DFT results

Calculations on cooperite (PtS) (-4.5% biaxial strain in the (001) plane, other dimensions held) with PET-OMat-S (machine-learned potential) yield a strain energy per atom of 61.36 meV/atom and an avg. in-plane stress (+ = tension) of -12.80 GPa.